Within revTPSS, BaPbZr2O6 (Pm) is found to have a hole conductivity effective mass (directional harmonic mean) of 0.663 mₑ. Within WC, NaAgCl2 (R3m) (remark: doubtful) is found to have a hole conductivity effective mass (directional harmonic mean) of 1.082 mₑ. barium strontium zirconium oxide (BaSrZr₂O₆) (Imm2) (under 16 GPa) was studied in LDA (remark: doubtful), where its hole conductivity effective mass (directional harmonic mean) equals 7.369 mₑ. Within PBE, Mg₂TiGeO₆ (R3) (-0.5% equibiaxial strain in (0001)) is found to have a hole conductivity effective mass (directional harmonic mean) of 1.532 mₑ, an elastic strain energy of 0.756 meV per atom and a mean biaxial stress (tension positive) of -2.019 GPa. CdMg3S3Te (P3m1) (+1% biaxial strain in the (0001) plane) was studied in LDA, where its hole conductivity effective mass (directional harmonic mean) equals 0.430 mₑ. Within AM05, Mg5ZnO6 (C2/m) (+2% biaxial strain in the (001) plane, other dimensions held) (remark: doubtful) is found to have a hole conductivity effective mass (directional harmonic mean) of 1.642 mₑ. MgCdZn4O6 (P2/m) (-1.6% biaxial strain in the (001) plane) was studied in mBJ (remark: doubtful), where its hole conductivity effective mass (directional harmonic mean) equals 0.872 mₑ. Within PBE, In₂AlGaMg₂O₈ (Pm) (+2% [001] uniaxial strain) (remark: doubtful) is found to have a hole conductivity effective mass (directional harmonic mean) of 2.634 mₑ. Within mBJ, Al4P3As (P-4m2) (+0.75% biaxial strain in the (001) plane) is found to have a hole conductivity effective mass (directional harmonic mean) of 0.391 mₑ. Within r²SCAN, wurtzite MgO (P6₃mc) is found to have a hole conductivity effective mass (directional harmonic mean) of 1.078 mₑ. TaSbV₂O₁₀ (P4) (+1.6% equibiaxial strain in (001)) was studied in PBEsol (remark: doubtful), where its hole conductivity effective mass (directional harmonic mean) equals 1.783 mₑ. Within r²SCAN, Mg2Zn3O5 (Imm2) (+3% biaxial strain in the (010) plane, other dimensions held) is found to have a hole conductivity effective mass (directional harmonic mean) of 1.234 mₑ, an elastic strain energy of 20.11 meV per atom and a mean biaxial stress (tension positive) of 8.715 GPa.